Simulation summary

* glassy La₂₁Zr₁₅.₈O₆₃.₂: r2SCAN+rVV10 (remark: a learned potential made the glass) Cahill-Pohl minimum thermal conductivity at 300 K 0.83 W/(m K), Cahill-Pohl minimum thermal conductivity at high temperature 0.91 W/(m K), longitudinal speed of sound 5.01 km/s, transverse speed of sound 2.53 km/s
* glassy Al₂₃.₆Zr₁₀.₉Hf₇.₆O₂₉N₂₉: r2SCAN+rVV10 (remark: a learned potential made the glass) Cahill-Pohl minimum thermal conductivity at 300 K 1.2 W/(m K), Cahill-Pohl minimum thermal conductivity at high temperature 1.4 W/(m K), longitudinal speed of sound 6.45 km/s, transverse speed of sound 3.47 km/s
* glassy arsenic-tellurium-selenium (26 at.% As, 28 at.% Te and 46 at.% Se): r2SCAN+rVV10 (remark: a learned potential made the glass; its conductivities tend to be high) Cahill-Pohl minimum thermal conductivity at 300 K 0.24 W/(m K), Cahill-Pohl minimum thermal conductivity at high temperature 0.25 W/(m K), longitudinal speed of sound 2.14 km/s, transverse speed of sound 1.13 km/s
* amorphous Si38Al33Hf29 oxide: r2SCAN+rVV10 (remark: a learned potential made the glass) Cahill-Pohl minimum thermal conductivity at 300 K 1.0 W/(m K), Cahill-Pohl minimum thermal conductivity at high temperature 1.2 W/(m K), longitudinal speed of sound 5.44 km/s, transverse speed of sound 3.04 km/s
* glassy Zr₁₈Hf₈.₇La₈O₆₅.₃: r2SCAN+rVV10 (remark: a learned potential made the glass) Cahill-Pohl minimum thermal conductivity at 300 K 0.93 W/(m K), Cahill-Pohl minimum thermal conductivity at high temperature 1.0 W/(m K), longitudinal speed of sound 5.19 km/s, transverse speed of sound 2.71 km/s
* glassy Si₁₉.₆K₁₁.₈P₅.₉Na₂O₆₀.₈: r2SCAN+rVV10 (remark: a learned potential made the glass) Cahill-Pohl minimum thermal conductivity at 300 K 0.73 W/(m K), Cahill-Pohl minimum thermal conductivity at high temperature 0.78 W/(m K), longitudinal speed of sound 4.22 km/s, transverse speed of sound 2.38 km/s
* glassy In₂₅.₄Zn₁₀.₂Si₅.₃O₅₉: r2SCAN+rVV10 (remark: a learned potential made the glass) Cahill-Pohl minimum thermal conductivity at 300 K 0.90 W/(m K), Cahill-Pohl minimum thermal conductivity at high temperature 1.0 W/(m K), longitudinal speed of sound 4.95 km/s, transverse speed of sound 2.53 km/s
* glassy In₂₈.₁Hf₈Sn₁.₉O₆₂: r2SCAN+rVV10 (remark: a learned potential made the glass) Cahill-Pohl minimum thermal conductivity at 300 K 0.86 W/(m K), Cahill-Pohl minimum thermal conductivity at high temperature 0.95 W/(m K), longitudinal speed of sound 4.79 km/s, transverse speed of sound 2.39 km/s
* glassy germanium-antimony-tellurium (36 at.% Ge, 31 at.% Sb and 33 at.% Te): r2SCAN+rVV10 (remark: a learned potential made the glass; its conductivities tend to be high) Cahill-Pohl minimum thermal conductivity at 300 K 0.32 W/(m K), Cahill-Pohl minimum thermal conductivity at high temperature 0.33 W/(m K), longitudinal speed of sound 2.73 km/s, transverse speed of sound 1.53 km/s
* amorphous Si69Ca31 oxynitride with 50% N: r2SCAN+rVV10 (remark: a learned potential made the glass) Cahill-Pohl minimum thermal conductivity at 300 K 1.3 W/(m K), Cahill-Pohl minimum thermal conductivity at high temperature 1.6 W/(m K), longitudinal speed of sound 7.41 km/s, transverse speed of sound 4.20 km/s
* glassy IGZO (Zn:Ga:In = 41:32:27): r2SCAN+rVV10 (remark: a learned potential made the glass) Cahill-Pohl minimum thermal conductivity at 300 K 0.94 W/(m K), Cahill-Pohl minimum thermal conductivity at high temperature 1.1 W/(m K), longitudinal speed of sound 5.05 km/s, transverse speed of sound 2.58 km/s
* glassy Hf₂₀.₉La₁₅Zr₃.₆O₃₈.₇N₂₁.₈: r2SCAN+rVV10 (remark: a learned potential made the glass) Cahill-Pohl minimum thermal conductivity at 300 K 0.78 W/(m K), Cahill-Pohl minimum thermal conductivity at high temperature 0.85 W/(m K), longitudinal speed of sound 4.53 km/s, transverse speed of sound 2.35 km/s